Computed values

Compound; Symmetry; Functional; Formation energy from the elements [eV atom⁻¹]
HfIn2Al; I-4m2; LAK; -0.12
AuAl2S3I; No. 8; r²SCAN; -0.89
LiZn2InSe4; I-42m; MACE-MPA-0 (machine-learned potential); -0.81
BaGa2Sb; No. 99; PET-OMat-S (machine-learned potential); -0.46